{"compound": "tetragonal spinel copper chromite", "method": "r²SCAN+U, with HSE06's ε∞", "static permittivity": 31.3}
{"compound": "Ti5Fe7O18", "space_group": "P1", "method": "r²SCAN+U, with HSE06's ε∞", "static permittivity": 22.3}